Computed values

Within rev-vdW-DF2, CH3NH on W(110) is found to have a shortest adsorbate-to-substrate N–W bond distance of 2.17 angstrom, a largest C-H bond length inside the adsorbate of 1.11 angstrom, a d(C–N) in the adsorbate of 1.48 angstrom and a d(N–H) in the adsorbate of 1.03 angstrom.